Computed values

Within r2SCAN+SOC, Sb-site Sn in Sc₂SbSe [Pnma, #62] (1/8 substitution) is found to have a density of states within about 0.4 eV of the Fermi level of 0.478 states/eV per atom. Within r2SCAN meta-GGA, Au-site Ag (next to 8 Au and 4 Nb) in NbAu₃ [P4/mmm, #123] (1/24 substitution) is found to have a density of states within about 0.4 eV of the Fermi level of 0.516 states/eV per atom.